{"formula": "Mg30CoCrO32", "sg": "P4/mmm", "xc": "r2SCAN+U", "nearest neighbours (Mg–O) [Å]": 1.99, "nearest neighbours (Cr–O) [Å]": 2.02, "nearest neighbours (Co–O) [Å]": 2.20}
{"formula": "rhombohedral ZrNbZn₁₇", "sg": "R3m", "xc": "r2SCAN", "quadrupole coupling size (Nb) [MHz]": 21.3, "highest NQR line (Nb) [MHz]": 3.55}
{"formula": "LaHfNbN3", "sg": "P21/m", "xc": "r2SCAN", "mean Bader charge (La) [e]": 1.66, "mean Bader charge (Hf) [e]": 2.16, "mean Bader charge (Nb) [e]": 1.56, "mean Bader charge (N) [e]": -1.79}
{"formula": "tetragonal MnGa₂Se₄", "sg": "I4̄", "xc": "r2SCAN", "bulk over shear modulus": 1.82, "longitudinal sound speed [km/s]": 3.75, "transverse sound speed [km/s]": 2.11, "mean sound speed [km/s]": 2.35, "Debye temperature [K]": 238, "minimum lattice thermal conductivity [W/(m K)]": 0.52}
{"formula": "monoclinic Fr₂NiI₄", "sg": "P2₁/m", "xc": "r2SCAN+U+rVV10", "energy above hull [meV/atom]": 26, "density [g/cm³]": 5.22, "formation energy with spin-orbit coupling [eV/atom]": -1.085}
{"formula": "monoclinic Nb₂PdS₅", "sg": "C2/m", "xc": "r2SCAN", "plasma frequency [eV]": 1.02, "rms Fermi velocity [×10⁵ m/s]": 1.61, "resistivity times mean free path [×10⁻¹⁶ Ω m²]": 103, "lowest plasma frequency [eV]": 0.45, "highest plasma frequency [eV]": 1.26, "resistivity times mean free path along best axis [×10⁻¹⁶ Ω m²]": 72.4}
{"formula": "tetragonal La₂Rh₃ZnSb₄", "sg": "P4̄m2", "xc": "r2SCAN", "interband ε2 (0.5 eV)": 35, "interband ε2 (0.75 eV)": 30, "interband ε2 (1 eV)": 22, "interband ε2 (1.25 eV)": 19, "interband ε2 (1.5 eV)": 15, "interband ε2 (2 eV)": 14}
{"formula": "monoclinic Y₂TaC₂", "sg": "C2/c", "xc": "r2SCAN", "states at the Fermi level per eV per atom of its element (Y 4d)": 0.57, "states at the Fermi level per eV per atom of its element (Ta 5d)": 0.46, "states at the Fermi level per eV per atom of its element (C 2p)": 0.080}
{"formula": "tetragonal In₁₂GaBi₃", "sg": "P4/mmm", "xc": "r2SCAN", "volume [Å³/atom]": 27}
{"formula": "monoclinic Na₂Pb₃Br₈", "sg": "C2/m", "xc": "r2SCAN shifted to the HSE06 gap+SOC", "refractive index at long wavelengths": 2.09, "electronic permittivity": 4.36, "refractive index at 589 nm": 2.21, "birefringence at long wavelengths": 0.007, "birefringence at 589 nm": 0.011, "Abbe number": 12}
{"formula": "monoclinic C₆H₄BO₂Br", "sg": "C2/c", "xc": "r2SCAN+rVV10", "electrons per atom (filled shells, C 2p)": 2.8, "band centre from the valence band top (filled shells, C 2p) [eV]": -4.90, "electrons per atom (filled shells, H 1s)": 0.7, "band centre from the valence band top (filled shells, H 1s) [eV]": -5.85, "electrons per atom (filled shells, B 2p)": 1.2, "band centre from the valence band top (filled shells, B 2p) [eV]": -5.69}
{"formula": "monoclinic RbCuAu₂S₂", "sg": "C2/m", "xc": "r2SCAN+rVV10", "field gradient Vzz (Rb) [×10²¹ V/m²]": -2.59, "field gradient's asymmetry (Rb)": 0.89, "quadrupole coupling size (Rb) [MHz]": 8.37, "highest NQR line (Rb) [MHz]": 4.71, "field gradient Vzz (Cu) [×10²¹ V/m²]": -7.38, "field gradient's asymmetry (Cu)": 0.18}
{"formula": "Na4OBr2", "sg": "I4/mmm", "xc": "r2SCAN", "shear modulus [GPa]": 17.0, "Young's modulus [GPa]": 42.6, "Poisson ratio": 0.25, "density [g/cm³]": 2.98, "hydrostatic bulk modulus [GPa]": 28.4, "universal anisotropy index": 0.27}
{"formula": "La2YRh2", "sg": "P4/mbm", "xc": "r2SCAN", "states at the Fermi level [per eV per atom]": 0.88}
{"formula": "cubic Sc₄ON₃", "sg": "Pm3̄m", "xc": "r2SCAN", "field gradient Vzz (O) [×10²¹ V/m²]": 0.00, "field gradient Vzz (N) [×10²¹ V/m²]": -0.57, "field gradient's asymmetry (N)": 0.00, "quadrupole coupling size (N) [MHz]": 0.283, "highest NQR line (N) [MHz]": 0.212}
{"formula": "monoclinic Rb₂KGaBr₄", "sg": "P2/m", "xc": "r2SCAN+rVV10 shifted to the HSE06 gap", "refractive index at 589 nm (at 35° from c)": 1.81, "refractive index at 589 nm (at 15° from a)": 1.82, "refractive index at 589 nm (along b)": 1.82}
{"formula": "tetragonal RhPtAg", "sg": "P4/nmm", "xc": "r2SCAN", "wavelength (dip in reflectance) [nm]": 430, "reflectance (dip in reflectance) [%]": 64}
{"formula": "triclinic BaAg₂SiTeS₃", "sg": "P1", "xc": "r2SCAN+rVV10", "electron mass (at 13° from a) [m_e]": 0.44, "electron mass (at 28° from [011]) [m_e]": 0.49, "electron mass (at 12° from [1−11]) [m_e]": 0.53}
{"formula": "hexagonal Ba₂Zn₆Ge₃", "sg": "P6̄2m", "xc": "r2SCAN", "reflectance (450 nm) [%]": 57, "reflectance (550 nm) [%]": 54, "reflectance (633 nm) [%]": 52, "reflectance (650 nm) [%]": 50}
{"formula": "SrCuSn", "sg": "Imm2", "xc": "r2SCAN", "electrons per atom (filled shells, Cu 3d)": 9.8, "band centre from the Fermi level (filled shells, Cu 3d) [eV]": -2.72, "electrons per atom (filled shells, Sn 5s)": 1.6, "band centre from the Fermi level (filled shells, Sn 5s) [eV]": -7.23, "electrons per atom (filled shells, Sn 5p)": 3.7, "band centre from the Fermi level (filled shells, Sn 5p) [eV]": -1.96}
{"formula": "tetragonal SrLa₂ZnO₅", "sg": "I4/mcm", "xc": "r2SCAN", "calculated least direct gap [eV]": 3.99}
{"formula": "tetragonal NbO(AsO₄)", "sg": "P4/n", "xc": "r2SCAN shifted to the HSE06 gap", "refractive index at 589 nm (across c)": 1.99, "refractive index at 589 nm (along c)": 2.08}
{"formula": "Al2(SeO3)3", "sg": "P63/m", "xc": "r2SCAN", "field gradient Vzz (Al) [×10²¹ V/m²]": 0.165, "field gradient's asymmetry (Al)": 0.00, "quadrupole coupling size (Al) [MHz]": 0.586, "highest NQR line (Al) [MHz]": 0.176, "field gradient Vzz (Se) [×10²¹ V/m²]": -38.6, "field gradient's asymmetry (Se)": 0.04}
{"formula": "cubic MnCoNiAl", "sg": "F4̄3m", "xc": "r2SCAN", "interband ε2 (3 eV)": 10, "interband ε2 (5 eV)": 7.0}